First-principles data

| formula | symmetry | case | theory | remark | result |
|---|---|---|---|---|---|
| Ni4RhTa | F-43m, No. 216 | neutral Ta-on-Ni antisite defect, 24 atoms per supercell | v2-sregTM | - | D(E) averaged from about 0.4 eV below to about 0.4 eV above E_F 0.898 states/eV per atom |
| CuAg6 | I4/mmm, No. 139 | - | GGA-PBEsol | - | D(E) averaged from about 0.4 eV below to about 0.4 eV above E_F 0.266 states/eV per atom |
| LiCs2Sb | Cmcm, No. 63 | - | PET-OMat-S (machine-learned potential) | - | lowest Γ-point phonon frequency excluding acoustic modes (imaginary reported as negative) 30.80 cm⁻¹ |
| ordered Mg0.4Cd0.6S0.6Se0.4 | R3m, No. 160 | - | PET-MAD-S 1.6+D3(BJ) (machine-learned potential) | - | lowest Γ-point phonon frequency excluding acoustic modes (imaginary reported as negative) 26.92 cm⁻¹ |
| BiSeO | I4/mmm, No. 139 | substitutional As impurity at the Se site, substitution level 1/10 | HSE12s | - | calculated largest spacing between adjacent energy levels near the Fermi level 0.490 eV; calculated highest occupied to lowest unoccupied eigenvalue gap 0.000 eV; M_tot per cell 1 μ_B; maximum site-projected spin moment 0.216 μ_B |
| MgPb3S2Se2 | R3m | Bi substituting for Pb (next to 6 S), 1 in 12 | DFT-LDA | doubtful: it includes the strain energy of another functional's geometry | substitution energy 0.9 eV |
| Zr6B2CS3(100) | C2/m, No. 12 | film thickness 7.5 Å | r²SCAN | doubtful | D(E) averaged from about 0.2 eV below to about 0.2 eV above E_F 0.246 states/eV per atom |
| ordered Sn0.4375Si0.0625Ge0.5 | Cm, No. 8 | - | HSEsol | - | D(E) averaged from about 0.4 eV below to about 0.4 eV above E_F 0.080 states/eV per atom |
| MnV2Ti2 | I4/mmm, No. 139 | - | r²SCAN | - | mean atomic volume 14 Å³/atom |
| Lu2O2S | P-3m1 | neutral S vacancy, 30-atom cell, from the pure elements | r²SCAN | - | defect formation enthalpy ΔH_f 5.1 eV |
| monoclinic BaBiO3 | C2/m | Ag substituting for Bi (site 1 of 2), 1 in 6 | GGA-PBEsol | - | substitution energy 2.7 eV |
| MgZnBi | C2/m | sheet, 1 layer | vdW-DF3-opt2 | doubtful | work function φ 4.3 eV |
| AlV5 | C2/m, No. 12 | - | HISS | - | D(E) averaged from about 0.4 eV below to about 0.4 eV above E_F 0.530 states/eV per atom |
| ScSbTe | I4/mmm, No. 139 | neutral vacancy on the Sb sublattice, 30-atom cell, μ_i = μ_i(pure element) | r²SCAN | doubtful | defect formation enthalpy ΔH_f -0.7 eV |
| InBSb2 | P3m1, No. 156 | - | r²SCAN | - | a 4.113 Å; lattice parameter c 7.117 Å; mass per unit volume 5.879 g/cm3; avg. NN distance r_NN 2.446 Å; shortest interatomic distance 2.295 Å |
| Ni3Sb | Pm-3n | Pb substituting for Sb, 1 in 8 | AM05 | - | D(E) averaged from about 0.4 eV below to about 0.4 eV above E_F 1.249 states/eV per atom |
| Ni5Rh4Cr4(110) | I4/m, No. 87 | film thickness 6.5 Å | GGA-PBEsol | - | magnetic moment 0.4 μB per atom |
| LaSF | P-6m2, No. 187 | substitutional O impurity at the F site, substitution level 1/18 | HSE | doubtful: it includes the strain energy of another functional's geometry | substitution energy 3.5 eV |
| Na2TiNi2S4 | C2/m | (010) surface, 3.5 Å film | HSE | - | electron affinity (EA) 4.0 eV |
| SnCo4Sc5 | P4/mmm, No. 123 | - | r²SCAN | doubtful: it relaxed to a cell whose proportions differ from the given one's by over 8% | D(E) averaged from about 0.2 eV below to about 0.2 eV above E_F 0.321 states/eV per atom; spin polarization P close to the Fermi level 28.53 %; G_VRH 56.76 GPa; Young's modulus (Voigt–Reuss–Hill average) 141.4 GPa; single-crystal elastic constant C11 169.7 GPa; single-crystal elastic constant C12 44.58 GPa |
| AuInO2 | R-3m | - | SevenNet-l3i5+D3(BJ) (machine-learned potential) | - | mean atomic volume 15 Å³/atom |
| Sc2IrNi3 | R-3m | neutral Ir vacancy, 24-atom cell | HSE | - | D(E) averaged from about 0.4 eV below to about 0.4 eV above E_F 0.591 states/eV per atom |
| AlFe3Si2(110) | P4/mmm, No. 123 | film thickness 3.9 Å | GGA-PBEsol | - | work function φ 4.8 eV |
| CoTiSi4(11-20) | R-3m, No. 166 | film thickness 9.0 Å | SCAN+rVV10 | - | D(E) averaged from about 0.2 eV below to about 0.2 eV above E_F 0.488 states/eV per atom |